Within BSE on r2SCAN, F11 Ga3 N2 O2 (P-1) is found to have a N K-edge XLD of 26.00 Mb and a BSE core-exciton binding energy of the first N K-edge peak of 7.8 eV.

C1 F7 N1 (R3m) was studied in BSE on r2SCAN, where its N K-edge XLD equals 19.23 Mb and its BSE core-exciton binding energy of the first N K-edge peak equals 10.1 eV.